Computed values

We ran MS0 on Nb₃MoRu₂ in P4/mmm (+1.5% uniaxial strain along [001], other dimensions held) and found that its reflectivity at 589 nm is 63.01 %, its refractive index n (λ = 589 nm) is 4.399, its imaginary refractive index (589 nm) is 4.293, its refractive index n (λ = 193 nm) is 0.953 and its imaginary refractive index (193 nm) is 3.104.
We ran PBEsol on CuAu-ordered copper gallium telluride and found that its reflectivity at 589 nm is 33.16 %, its refractive index n (λ = 589 nm) is 3.431, its imaginary refractive index (589 nm) is 0.948, its refractive index n (λ = 193 nm) is 1.427 and its imaginary refractive index (193 nm) is 2.403. Experiment gives CuGaTe2 (I-42d) a refractive index of 2.83 (at 2480 nm).
We ran r2SCAN+rVV10 on 2H-tungsten ditelluride in P6₃/mmc and found that its reflectivity at 589 nm is 42.33 %, its refractive index n (λ = 589 nm) is 4.426, its imaginary refractive index (589 nm) is 1.122, its refractive index n (λ = 193 nm) is 1.389 and its imaginary refractive index (193 nm) is 2.109.
When Ag3Cu2F7 in I4/mmm (at 16 GPa) is calculated with PBEsol, the reflectivity at 589 nm is 11.78 %, the refractive index n (λ = 589 nm) is 0.812, the imaginary refractive index (589 nm) is 0.631, the refractive index n (λ = 193 nm) is 1.652 and the imaginary refractive index (193 nm) is 0.438.
When YAsTe in Pnma (+4.5% shear strain between [001] and [100]) is calculated with TASK (remark: doubtful: the cells may differ in a second way, such as a distortion that only some of them made, so their differences needn't come from the stated change), the reflectivity at 589 nm is 38.39 %, the refractive index n (λ = 589 nm) is 3.899, the imaginary refractive index (589 nm) is 1.146, the refractive index n (λ = 193 nm) is 1.626 and the imaginary refractive index (193 nm) is 2.273.
We ran r2SCAN+D3(BJ) on Ga₄S₂Se₃Te in Pm and found that its reflectivity at 589 nm is 28.08 %, its refractive index n (λ = 589 nm) is 3.175, its imaginary refractive index (589 nm) is 0.477, its refractive index n (λ = 193 nm) is 2.168 and its imaginary refractive index (193 nm) is 2.335.
We ran PBEsol on V₂Mn₃Co in R-3m and found that its reflectivity at 589 nm is 66.23 %, its refractive index n (λ = 589 nm) is 3.782, its imaginary refractive index (589 nm) is 4.683, its refractive index n (λ = 193 nm) is 0.884 and its imaginary refractive index (193 nm) is 2.463.
When Tl₂SnSeTe in P2₁/m is calculated with r2SCAN50, the reflectivity at 589 nm is 29.62 %, the refractive index n (λ = 589 nm) is 3.388, the imaginary refractive index (589 nm) is 0.000, the refractive index n (λ = 193 nm) is 1.667 and the imaginary refractive index (193 nm) is 2.391.
We ran HSE06+D3(BJ) on HAlS₂ in Pmn2₁ (remark: doubtful) and found that its reflectivity at 589 nm is 15.56 %, its refractive index n (λ = 589 nm) is 2.303 and its imaginary refractive index (589 nm) is 0.000.
We ran PBEsol on MoPt₂Co in Cmcm and found that its reflectivity at 589 nm is 65.42 %, its refractive index n (λ = 589 nm) is 4.630, its imaginary refractive index (589 nm) is 4.676, its refractive index n (λ = 193 nm) is 1.182 and its imaginary refractive index (193 nm) is 2.258.
We ran r²SCAN on TiVCr₂N₄ in Pmmm and found that its reflectivity at 589 nm is 39.94 %, its refractive index n (λ = 589 nm) is 2.147, its imaginary refractive index (589 nm) is 2.096, its refractive index n (λ = 193 nm) is 2.180 and its imaginary refractive index (193 nm) is 1.788.
When CrCo₂PdN in P4/mmm (+2.4% uniaxial strain along [001], other dimensions held) is calculated with PBEsol, the reflectivity at 589 nm is 59.57 %, the refractive index n (λ = 589 nm) is 2.975, the imaginary refractive index (589 nm) is 3.692, the refractive index n (λ = 193 nm) is 1.268 and the imaginary refractive index (193 nm) is 2.197.
When Rb₂AgYF₆ in Fm-3m is calculated with DD-r2SCANH, the reflectivity at 589 nm is 2.660 %, the refractive index n (λ = 589 nm) is 1.390, the imaginary refractive index (589 nm) is 0.000, the refractive index n (λ = 193 nm) is 1.438 and the imaginary refractive index (193 nm) is 0.000.
When TiCo₅Al₄ in P4/mmm is calculated with PBEsol, the reflectivity at 589 nm is 48.94 %, the refractive index n (λ = 589 nm) is 3.111, the imaginary refractive index (589 nm) is 2.733, the refractive index n (λ = 193 nm) is 1.841 and the imaginary refractive index (193 nm) is 2.189.
We ran OFR2 on Pd₄Cu₂InGa in I4/mmm and found that its reflectivity at 589 nm is 61.43 %, its refractive index n (λ = 589 nm) is 2.476, its imaginary refractive index (589 nm) is 3.687, its refractive index n (λ = 193 nm) is 1.422 and its imaginary refractive index (193 nm) is 1.685.
When CaMg₂Ag₄ in I4/mmm (on the lattice of BaMg2Ag4) is calculated with WC, the reflectivity at 589 nm is 80.83 %, the refractive index n (λ = 589 nm) is 0.894, the imaginary refractive index (589 nm) is 3.882, the refractive index n (λ = 193 nm) is 0.683 and the imaginary refractive index (193 nm) is 1.283.
We ran r²SCAN on vanadium disilicide (VSi₂) in Pnma and found that its reflectivity at 589 nm is 43.67 %, its refractive index n (λ = 589 nm) is 4.189, its imaginary refractive index (589 nm) is 1.678, its refractive index n (λ = 193 nm) is 2.272 and its imaginary refractive index (193 nm) is 3.845. In the lab, VSi2 (P6222) shows a refractive index of 3.849.
When VWZr₂C₄ in R-3m (on the lattice of VWTi2C4) is calculated with PBEsol, the reflectivity at 589 nm is 47.34 %, the refractive index n (λ = 589 nm) is 3.100, the imaginary refractive index (589 nm) is 2.596, the refractive index n (λ = 193 nm) is 2.308 and the imaginary refractive index (193 nm) is 2.315.
We ran r²SCAN on AgSc₂CSn in P4/mmm and found that its reflectivity at 589 nm is 43.39 %, its refractive index n (λ = 589 nm) is 2.991, its imaginary refractive index (589 nm) is 2.282, its refractive index n (λ = 193 nm) is 1.405 and its imaginary refractive index (193 nm) is 1.773.
When W2Si in P-31m (+2% biaxial strain in the (0001) plane, other dimensions held) is calculated with r²SCAN, the reflectivity at 589 nm is 51.52 %, the refractive index n (λ = 589 nm) is 4.565, the imaginary refractive index (589 nm) is 2.587, the refractive index n (λ = 193 nm) is 1.484 and the imaginary refractive index (193 nm) is 2.736.
When Fe₄AlSi₃ in P4/mmm (-2.4% biaxial strain in the (100) plane) is calculated with LAK, the reflectivity at 589 nm is 39.62 %, the refractive index n (λ = 589 nm) is 3.881, the imaginary refractive index (589 nm) is 1.373, the refractive index n (λ = 193 nm) is 3.368 and the imaginary refractive index (193 nm) is 1.675.
When Mg₄HgTe₅ in R-3m is calculated with MS-PBEl, the reflectivity at 589 nm is 36.70 %, the refractive index n (λ = 589 nm) is 3.759, the imaginary refractive index (589 nm) is 1.052, the refractive index n (λ = 193 nm) is 1.404 and the imaginary refractive index (193 nm) is 2.496.
We ran G0W0+BSE on gallium dibromide (GaBr₂) in C2/m (at 1.5 GPa) and found that its reflectivity at 589 nm is 13.48 % and its refractive index n (λ = 589 nm) is 2.160.
We ran MS2 on Hf₂RhAu₃ in P4mm and found that its reflectivity at 589 nm is 44.33 %, its refractive index n (λ = 589 nm) is 4.037, its imaginary refractive index (589 nm) is 1.906, its refractive index n (λ = 193 nm) is 1.563 and its imaginary refractive index (193 nm) is 2.565.
We ran BEEF-vdW on K₂BaPtO₄ in I-4m2 (+2% biaxial strain in the (001) plane) and found that its reflectivity at 589 nm is 9.903 %, its refractive index n (λ = 589 nm) is 1.738, its imaginary refractive index (589 nm) is 0.469, its refractive index n (λ = 193 nm) is 1.889 and its imaginary refractive index (193 nm) is 1.672.
When Na₂Zn₂GeSn in P-6m2 is calculated with BEEF-vdW, the reflectivity at 589 nm is 55.93 %, the refractive index n (λ = 589 nm) is 4.108, the imaginary refractive index (589 nm) is 3.346, the refractive index n (λ = 193 nm) is 0.553 and the imaginary refractive index (193 nm) is 1.611.
We ran PBEsol on Zr6GaSi in P-6m2 and found that its reflectivity at 589 nm is 57.89 %, its refractive index n (λ = 589 nm) is 3.361, its imaginary refractive index (589 nm) is 3.592, its refractive index n (λ = 193 nm) is 1.484 and its imaginary refractive index (193 nm) is 2.596.
We ran rev-vdW-DF2 on vanadium disulfide (VS₂) in P-6m2 and found that its reflectivity at 589 nm is 43.51 %, its refractive index n (λ = 589 nm) is 3.514, its imaginary refractive index (589 nm) is 2.122, its refractive index n (λ = 193 nm) is 1.150 and its imaginary refractive index (193 nm) is 1.757.
We ran r2SCAN+D3(BJ) on Al₇InP₈ in P-3m1 and found that its reflectivity at 589 nm is 46.57 %, its refractive index n (λ = 589 nm) is 5.039, its imaginary refractive index (589 nm) is 1.120, its refractive index n (λ = 193 nm) is 1.308 and its imaginary refractive index (193 nm) is 3.205.
We ran PBEsol on TaCoNi2 in Amm2 (+1.5% biaxial strain in the (001) plane) and found that its reflectivity at 589 nm is 61.87 %, its refractive index n (λ = 589 nm) is 4.778, its imaginary refractive index (589 nm) is 4.090, its refractive index n (λ = 193 nm) is 1.154 and its imaginary refractive index (193 nm) is 2.466.
We ran PBEsol on NiPt in Amm2 and found that its reflectivity at 589 nm is 69.89 %, its refractive index n (λ = 589 nm) is 2.455, its imaginary refractive index (589 nm) is 4.546, its refractive index n (λ = 193 nm) is 1.415 and its imaginary refractive index (193 nm) is 1.580.
When InAl3N2As2 in Cmm2 is calculated with r²SCAN (remark: doubtful: it relaxed to a cell whose proportions differ from the given one's by over 8%), the reflectivity at 589 nm is 20.87 %, the refractive index n (λ = 589 nm) is 2.626, the imaginary refractive index (589 nm) is 0.355, the refractive index n (λ = 193 nm) is 2.221 and the imaginary refractive index (193 nm) is 2.206.